Hg2Zn5S6Se (P1, triclinic), neutral mercury monovacancy (next to 4 S), 28-atom host supercell, chemical potentials taken from the elemental phases
functional: GGA-PBEsol
defect formation energy: 2.50 eV

MnFe (P-6m2, hexagonal)
functional: HSE12s
density of states within about 0.2 eV of the Fermi level: 0.935 states/eV per atom
mean Fermi velocity: 4.408 10⁵ m/s

La6IrCo (R-3), Ru substituting for Co, 1 in 4
functional: MACE-MPA-0 (machine-learned potential)
substitution energy: -0.60 eV

BaCuZnAl (R3m), Cd substituting for Al, 1 in 8
functional: GGA-PBEsol
density of states within about 0.4 eV of the Fermi level: 0.555 states/eV per atom

MgVI4 (R-3m, rhombohedral), strontium atom occupying a magnesium lattice site, sublattice concentration 1/4
functional: PBEsol+DMFT
largest lasting moment of a d shell in the paramagnet: 3.026 μB
largest instantaneous moment of a d shell: 3.112 μB

Mg2Cd3STe4 (010) surface (Cm, monoclinic), 6.7 Å thin film
functional: HISS+SOC
calculated band gap: 2.85 eV

Cs2CdGeS3O (P1, triclinic)
functional: rSCAN
remark: doubtful: it includes the strain energy of another functional's geometry
energy of formation: -1.17 eV/atom

Sr2Pd4GeAs3 (C222, orthorhombic), sodium atom occupying a strontium lattice site, sublattice concentration 1/6
functional: HSE06 hybrid DFT
remark: doubtful: it includes the strain energy of another functional's geometry
substitution energy: 2.05 eV